| Compound | Symmetry | System | Theory | Remark | Result |
|---|---|---|---|---|---|
| Zn4CoO5 | #156 | - | r2SCAN+U and PBEsol+U | - | strongest infrared line 399 cm-1; strongest infrared line's intensity 2300 km/mol; total infrared intensity 5049 km/mol; highest polar longitudinal frequency 567 cm-1 |
| BaSr3Sb2O | #107 | at 300 kelvin | r2SCAN+rVV10 | - | frequency below which heat is carried (50%) 45 cm-1; frequency below which heat is carried (90%) 130 cm-1 |
| NaLi3(NH2)4 | I-4 | - | r2SCAN meta-GGA | signs depend on the cell's orientation | Pockels coefficient (r41) 0.59 pm/V; Pockels coefficient (r51) 0.49 pm/V; Pockels coefficient (r13) 0.27 pm/V; Pockels coefficient (r63) -0.10 pm/V |
| BaMgBiF | P4/nmm | at 300 K | r2SCAN+rVV10 | - | lattice thermal conductivity within one 100 nm grain (a) 3.0 W/(m K); lattice thermal conductivity within one 100 nm grain (b) 3.0 W/(m K); lattice thermal conductivity within one 100 nm grain (c) 1.9 W/(m K) |